First-principles data

DFT (r2SCAN) gives nickel disulphide [Pnnm] a mean density of states in a window of roughly ±0.2 eV centred on E<sub>F</sub> of 0.766 states/eV per atom. GAM gives ZrFeCo<sub>4</sub> [F-43m] (biaxially strained by -3.6% in the (001) plane, cell otherwise fixed) a net magnetization of 1.33 μ_B/atom. DFT (r2SCAN) predicts that CsSbTe<sub>2</sub> [R3m] has a K<sub>0</sub> of 27 GPa. HSE06+D3(BJ) predicts that GeI<sub>3</sub>F [Pnma] (P = 4.5 GPa) has an effective mass of electrons of 0.53 m₀. B3LYP gives Mg2AsP7 [P1] (-1% uniaxial strain along [001]) a calculated E<sub>g</sub> (direct) of 1.778 eV. DFT-PBEsol gives In2AlP3 [C2/m] a mean density of states in a window of roughly ±0.2 eV centred on E<sub>F</sub> of 0.310 states/eV per atom. HSE12s predicts that Ni<sub>3</sub>PdSn<sub>3</sub> [Cm] has a calculated electronic band gap of 0.00 eV. r2SCAN+D3(BJ) predicts that TiPt<sub>2</sub>S<sub>3</sub>Se<sub>3</sub> [P3m1] has a volume of 20.5 Å^3/atom. DFT-PBEsol gives Ge<sub>3</sub>Si<sub>4</sub>C<sub>3</sub> [Cm] (under biaxial strain of +0.5% in the (100) plane) a volume of 14.2 Å^3/atom. DFT (r2SCAN) predicts that HfTi<sub>4</sub>C<sub>5</sub> [R-3m] has a lattice parameter a of 3.114 Å, a unit-cell parameter c of 38.02 Å, a mass density of 6.709 g/cm3, a ⟨d<sub>NN</sub>⟩ of 2.192 Å, a shortest bond length from Ti to its first coordination sphere of 2.184 Å and a longest Ti–X distance (X = first-shell neighbor) of 2.186 Å. DFT (r2SCAN) predicts that CaIrCoSi<sub>2</sub> [F222] (F222 ordering) has a ΔE<sub>f</sub> of -0.79 eV atom⁻¹. DFT-PBEsol gives Au5Li [P-62m] (remark: without LO-TO splitting) a highest optical phonon frequency at Γ of 304 cm^-1. hybrid DFT (HSE06) predicts that Pb3Cl2Br4 [P-3m1] has an energy at which optical absorption first reaches 10 per micrometre of 4.488 eV, a R(589 nm) of 14.37 %, a n at 589 nm of 2.221, an imaginary refractive index (589 nm) of 0.000, a n at 193 nm of 2.392 and an imaginary refractive index (193 nm) of 2.424. DFT-PBEsol predicts that tellurium(IV) oxide [Fdd2] has an effective mass of electrons of 1.05 m₀. MS1 predicts that Mg<sub>2</sub>MoInO<sub>6</sub> [R3] (under biaxial strain of +1% in the (0001) plane) has a maximum site-projected spin moment of 0.857 Bohr magnetons, a strain energy per atom of 1.964 meV/atom and an average of the two in-plane principal stresses (tension taken as positive) of 3.142 GPa. DFT (r2SCAN) predicts that K<sub>4</sub>CdAsP [R3m] (lattice parameters set to K<sub>4</sub>ZnAsP values) has a ⟨d<sub>NN</sub>⟩ of 2.894 Å and an average distance from the Cd site to its 2 nearest neighbors of 2.415 Å. DFT-PBEsol predicts that VCoFe [P4/nmm] has a mean density of states in a window of roughly ±0.2 eV centred on E<sub>F</sub> of 1.019 states/eV per atom, a spin polarization P close to the Fermi level of -35.21 %, a maximum site-projected spin moment of 1.974 Bohr magnetons, a magnetocrystalline anisotropy energy (positive for an easy axis) of -0.006 meV/atom, a uniaxial magnetocrystalline anisotropy constant K<sub>u</sub> (positive for easy axis) of -0.086 MJ/m³ and an orbital magnetic moment of the most magnetic element of 0.032 Bohr magnetons. TM gives CeSeF [P6<sub>3</sub>/mmc] a net magnetization of 0.33 μ_B/atom. PET-OMAD-S (machine-learned potential) gives Zr<sub>2</sub>TiC<sub>2</sub> [P4/mbm] (remark: without LO-TO splitting) a highest optical phonon frequency at Γ of 602 cm^-1. mBEEF gives Li<sub>2</sub>CaGeSe<sub>4</sub> [I-42m] (remark: doubtful: it relaxed to a cell whose proportions differ from the given one's by over 8%) a calculated E<sub>g</sub> (direct) of 1.953 eV. HSE06+D3(BJ) gives C<sub>6</sub>H<sub>9</sub>FO<sub>4</sub> [P2<sub>1</sub>2<sub>1</sub>2<sub>1</sub>] (P = 2 GPa) a calculated E<sub>g</sub> (direct) of 5.974 eV. r2SCAN+D3(BJ) gives C16H16N2Te4 [P-1] a calculated E<sub>g</sub> (direct) of 0.633 eV. HSE06+D3(BJ) predicts that C<sub>26</sub>H<sub>26</sub>Br<sub>2</sub>N<sub>2</sub>Se<sub>3</sub> [P-1] (remark: doubtful: the cell isn't fully relaxed) has an effective mass of electrons of 1.70 m₀. DFT (r2SCAN) gives Ca<sub>2</sub>Cu<sub>3</sub>AlGa<sub>4</sub> [P-4m2] a mass density of 5.372 g/cm3, a ⟨d<sub>NN</sub>⟩ of 2.601 Å, a lattice parameter a of 4.060 Å, a unit-cell parameter c of 10.81 Å and an average Ga-site bond length (first coordination sphere) of 2.509 Å. DFT (LDA) gives Hf5Zn3 [P4/mmm] (-3% biaxial strain in the (001) plane) (remark: doubtful: the k-mesh, or the interpolation on it, may be too coarse) a mean density of states in a window of roughly ±0.2 eV centred on E<sub>F</sub> of 0.680 states/eV per atom. PET-OMat-S (machine-learned potential) predicts that RePd<sub>5</sub> [Cmmm] (biaxially strained by +2.4% in the (001) plane, cell otherwise fixed) has a strain energy per atom of 20.71 meV/atom and an average of the two in-plane principal stresses (tension taken as positive) of 8.538 GPa. DFT-PBEsol predicts that TiMo<sub>4</sub>Ge<sub>3</sub> [I4/mmm] has a volume of 14.9 Å^3/atom. HSE06+BSE gives KAgC<sub>2</sub> [P4<sub>2</sub>/mmc] a median energy of optical excitations of 4.756 eV. SevenNet-0 (machine-learned potential) predicts that AgInSn [R3m] (remark: doubtful: it relaxed to a cell whose proportions differ from the given one's by over 8%) has a ΔE<sub>f</sub> of 0.00 eV atom⁻¹. hybrid DFT (HSE06) gives Cd2AsN3 [Cmc21] (on the lattice of Mg2AsN3) a calculated E<sub>g</sub> (direct) of 2.872 eV. revPBE0 gives double perovskite LiLa<sub>2</sub>TaO<sub>6</sub> (remark: without LO-TO splitting) a highest optical phonon frequency at Γ of 741 cm^-1. r2SCAN+rVV10 predicts that Mn<sub>3</sub>In<sub>2</sub>Si [Cmmm] (remark: doubtful: the cells may differ in a second way, such as a distortion that only some of them made, so their differences needn't come from the stated change) has a maximum site-projected spin moment of 3.234 Bohr magnetons.